Simulation summary

Task: estimate the r2SCAN+rVV10 result for benzaldehyde adsorbed on β-Si3N4(0001) with 6.0 NH2 and 6.0 NH per nm² (coverage 0.67 per nm², intact).
Answer: closest-contact distance between adsorbate O and surface H atoms not bonded to each other 2.37 Å

Q: What does r2SCAN+rVV10 give for RuO4 adsorption on AlN(0001) covered by NH2 on 0.75 and NH3 on 0.25 of the top Al atoms (coverage 1.00 per nm², intact) (remark: the gap nearly closes, so it's sensitive to the cell and method; the slab has an unscreened polarization field)?
A: The closest-contact distance between adsorbate O and surface H atoms not bonded to each other is 2.35 Å and the largest Ru-O bond length change upon adsorption is 0.011 Å.

Q: What does r2SCAN+rVV10 give for Si(OEt)4 adsorbed on Ge(100)-(2×1), with one H on each dimer atom (coverage 0.78 per nm², intact)?
A: The closest-contact distance between adsorbate O and surface H atoms not bonded to each other is 2.41 Å.

Q: What does r2SCAN+rVV10 give for Hf(MeCp)2Me(OMe) adsorbed on amorphous SiO2 with 4.1 Si-CH3 per nm² (coverage 0.69 per nm², intact) (remark: one small patch, and a learned potential made the glass)?
A: The closest-contact distance between adsorbate O and surface H atoms not bonded to each other is 2.35 Å, the largest Hf-C bond length change upon adsorption is -0.043 Å and the largest Hf-O bond length change upon adsorption is 0.017 Å.

Q: What does r2SCAN+rVV10 give for O2 adsorption on GaN(0001) covered by OH on 0.75 and H2O on 0.25 of the top Ga atoms (coverage 0.95 per nm², intact) (remark: the slab has an unscreened polarization field; the surface is metastable, as it has a lower form)?
A: The closest-contact distance between adsorbate O and surface H atoms not bonded to each other is 2.38 Å and the largest change in d(O–O) from the free to the adsorbed molecule is 0.000 Å.

Q: What does r2SCAN+rVV10 give for Mo(CO)6 on 4H-polytype SiC(0001) whose top Si atoms each carry one OH (coverage 1.02 per nm², intact) (remark: an idealized termination)?
A: The closest-contact distance between adsorbate O and surface H atoms not bonded to each other is 2.38 Å.